| Formula | Space group | System | Functional | Remark | net spin magnetic moment per cell [Bohr magnetons] | Largest atomic spin magnetic moment [Bohr magnetons] |
|---|---|---|---|---|---|---|
| Mg3CdZn2S6 | R3m | neutral Zn vacancy (site 2 of 2), 48-atom cell | r²SCAN | - | 1.925 | 0.421 |
| CSiO4 | P2_1 | Ga_C, on 1 of 4 sublattice sites | r²SCAN | - | 1 | 0.508 |
| NiCdF6 | R-3 | neutral Ni interstitial, 32-atom cell | EV93 | - | 4 | 1.625 |
| Cr2Si2O7 | C2/m | V_Si×, supercell of 33 atoms | r2SCAN+rVV10 | not the ground state | 14 | 2.456 |
| YInO3 | P6_3cm | P_O (site 3 of 4), on 1 of 18 sublattice sites | r²SCAN | - | 1 | 0.435 |
| double perovskite Ca3TeO6 | - | Ag_Ca (6-fold site), on 1 of 12 sublattice sites | optPBE-vdW | - | 1.001 | 0.398 |
| SnSb2Te4 | R-3m | Ti_Sb, on 1 of 8 sublattice sites | LDA | - | 1 | 0.906 |
| SrV3O7 | Pmmn | Cl_O (2-fold site), dopant: Cl, 7.14% | LDA+U | - | 7 | 1.877 |
| ilmenite ZnSnO3 | - | Na_Zn, on 1 of 8 sublattice sites | r²SCAN | - | 1 | 0.049 |
| Ga5AlP2As4 | P3m1 | V_P× (site 1 of 2), supercell of 36 atoms | GGA-PBEsol | doubtful | 0.250 | 0.022 |
| OsSi2 | Cmce | Co substituting for Os (site 1 of 2), 1 in 16 | GGA-PBEsol | doubtful: the moment doesn't fit the electron count, so bands are partly filled on this k-mesh | 0.803 | 0.358 |
| tetragonal SrTiO3 | I4/mcm | Cd_Ti, on 1 of 8 sublattice sites | GGA-PBEsol | doubtful: the cell isn't fully relaxed | 0.486 | 0.032 |
| B3 BeSe | - | I_Se, dopant: I, 6.25% | mBJ | doubtful | 0.085 | 0.002 |
| YSc3Al2N6 | P-3m1 | V_Y×, supercell of 48 atoms | BEEF-vdW | doubtful: the moment doesn't fit the electron count, so bands are partly filled on this k-mesh | 1.925 | 0.164 |
| HfZrO4 | I4_1/amd | V_Zr×, supercell of 24 atoms | optPBE-vdW | doubtful: the moment doesn't fit the electron count, so bands are partly filled on this k-mesh | 3.703 | 0.363 |
| Mg2SiO4 | Cmc2_1 | Sc_Mg (4-fold site), on 1 of 12 sublattice sites | GGA-PBEsol | doubtful: the moment doesn't fit the electron count, so bands are partly filled on this k-mesh | 0.708 | 0.398 |